silver bismuth molybdenum oxide AgBiMo$_{2}$O$_{8}$ (I$\bar{4}$m2)
functional: DFT (r2SCAN)
mean electron effective mass: 1.30 m_e

Ba$_{3}$AlSe$_{4}$Cl (Pnma)
functional: r2SCAN+rVV10
nearest neighbours (Al–Se): 2.34 Å
nearest neighbours (Ba–Cl): 3.12 Å

C$_{22}$H$_{26}$CuF$_{6}$N$_{6}$O$_{2}$Si (P$\bar{1}$)
functional: r2SCAN+rVV10
mean Bader charge (N): -1.33 e
mean Bader charge (H): 0.15 e
mean Bader charge (Cu): 1.16 e
mean Bader charge (Si): 3.41 e
mean Bader charge (C): 0.32 e
mean Bader charge (O): -1.19 e

iron osmium telluride FeOsTe$_{4}$ (P2/m)
functional: DFT (r2SCAN)
formation energy: -0.10 eV/atom

CsRu(SO$_{4}$)$_{2}$ (C2/m)
functional: DFT (r2SCAN)
nearest neighbours (S–O): 1.45 Å
nearest neighbours (Ru–O): 2.03 Å
nearest neighbours (Cs–O): 3.14 Å

gold aluminum selenide AuAlSe$_{2}$ (P4$_{2}$/m)
functional: r2SCAN+rVV10
electrons per atom (filled shells, Au 5d): 9.6
band centre from the valence band top (filled shells, Au 5d): -2.47 eV
electrons per atom (filled shells, Al 3p): 1.7
electrons per atom (filled shells, Se 4p): 4.5
band centre from the valence band top (filled shells, Se 4p): -2.53 eV

AlSbO$_{4}$ (Pnc2)
functional: hybrid DFT (HSE06)
calculated least direct gap: 4.05 eV
calculated band gap with spin-orbit coupling: 3.98 eV
calculated least direct gap with spin-orbit coupling: 4.06 eV

Y$_{3}$Mg$_{3}$PdCuAl (P$\bar{6}$)
functional: DFT (r2SCAN)
wavelength (dip in reflectance): 670 nm
reflectance (dip in reflectance): 59 %

YAu2Ga2 (I4/mmm)
functional: DFT (r2SCAN)
electrons per atom (filled shells, Y 4d): 2.0
band centre from the Fermi level (filled shells, Y 4d): -2.32 eV
electrons per atom (filled shells, Au 5d): 9.6
band centre from the Fermi level (filled shells, Au 5d): -5.14 eV
electrons per atom (filled shells, Ga 4s): 1.2
band centre from the Fermi level (filled shells, Ga 4s): -7.21 eV

C6H12O4·H2O (C2)
functional: r2SCAN+rVV10
electron density of states mass: 4.9 m_e
effective density of conduction states at 300 K: 2.7e+20 per cm³
distance to the next conduction band: 0.62 eV
hole mass: 3.0 m_e
hole density of states mass: 4.5 m_e
effective density of valence states at 300 K: 2.4e+20 per cm³

rubidium palladium hydride RbPdH (Cmcm)
functional: DFT (r2SCAN)
mean Bader charge (Rb): 0.76 e
mean Bader charge (Pd): -0.43 e
mean Bader charge (H): -0.33 e

RaMn(CO$_{3}$)F$_{2}$ (P6$_{3}$/m)
functional: r2SCAN+U
electron density of states mass: 0.50 m_e
effective density of conduction states at 300 K: 8.9e+18 per cm³
distance to the next conduction band of its spin: 0.15 eV
hole mass: 43 m_e
hole density of states mass: 24 m_e
effective density of valence states at 300 K: 2.9e+21 per cm³

Tl2CeU2S6 (C2/m)
functional: r2SCAN+rVV10
mean Bader basin volume (Tl): 32.3 Å³
mean Bader basin volume (Ce): 20.4 Å³
mean Bader basin volume (U): 20.6 Å³
mean Bader basin volume (S): 31.4 Å³

thallium manganese iodide Tl$_{3}$Mn$_{2}$I$_{8}$ (C2/m)
functional: r2SCAN+U+rVV10
band centre from the Fermi level (filled shells, I 5p): -1.74 eV

BaAu5In2 (Immm)
functional: DFT (r2SCAN)
quadrupole coupling size (In): 233 MHz
highest NQR line (In): 36.4 MHz

copper zinc tungsten oxide CuZn$_{2}$WO$_{6}$ (P1)
functional: DFT (r2SCAN)
elastic constant (C24): 5.4 GPa
elastic constant (C25): 31.5 GPa
elastic constant (C26): -12.7 GPa
elastic constant (C34): 7.6 GPa
elastic constant (C35): 22.4 GPa
elastic constant (C36): 2.7 GPa